Computed values

At the r2SCAN+U level, VBiO$_3$ (P2$_1$/c, No. 14) shows an electrons per atom (filled shells, O 2p) of 5.0 and a band centre from the valence band top (filled shells, O 2p) of -4.38 eV.
At the r2SCAN+rVV10 level, TlGe3Br7 (C2/m) shows an electrons per atom (filled shells, Tl 6s) of 2.0, a band centre from the valence band top (filled shells, Tl 6s) of -4.17 eV, an electrons per atom (filled shells, Tl 6p) of 0.8, an electrons per atom (filled shells, Ge 4s) of 2.0, a band centre from the valence band top (filled shells, Ge 4s) of -6.51 eV and an electrons per atom (filled shells, Ge 4p) of 1.6.
According to r²SCAN, Au$_3$SiBi (Imma, No. 74) has an electrons per atom (filled shells, Au 5d) of 9.6, a band centre from the Fermi level (filled shells, Au 5d) of -4.85 eV, an electrons per atom (filled shells, Si 3p) of 3.0, a band centre from the Fermi level (filled shells, Si 3p) of -3.98 eV, an electrons per atom (filled shells, Bi 6s) of 2.0 and a band centre from the Fermi level (filled shells, Bi 6s) of -10.96 eV.
According to r²SCAN, Au$_4$MgBa$_8$ (C2/m, No. 12) has an electrons per atom (filled shells, Ba 5p) of 6.0, a band centre from the Fermi level (filled shells, Ba 5p) of -14.56 eV, an electrons per atom (filled shells, Au 5d) of 9.8 and a band centre from the Fermi level (filled shells, Au 5d) of -4.79 eV.